Computed values

C2ReSc [P6_3/mmc, no. 194]
functional: a learned potential
height above the crystal of the lowest other structure that a search finds, as a learned potential alone relaxes both: 59 meV per atom

BeH3K [Immm, no. 71]
functional: a learned potential
height above the crystal of the lowest other structure that a search finds, as a learned potential alone relaxes both: -68 meV per atom

KAlH4 [I41/a]
functional: a learned potential
height above the crystal of the lowest other structure that a search finds, as a learned potential alone relaxes both: -3 meV per atom

Co2Cs2O5 [I2_13, no. 199]
functional: a learned potential
height above the crystal of the lowest other structure that a search finds, as a learned potential alone relaxes both: -72 meV per atom

Be2H5K [P321, no. 150]
functional: a learned potential
height above the crystal of the lowest other structure that a search finds, as a learned potential alone relaxes both: -2 meV per atom

AgAuS [Cmcm, no. 63]
functional: a learned potential
height above the crystal of the lowest other structure that a search finds, as a learned potential alone relaxes both: -19 meV per atom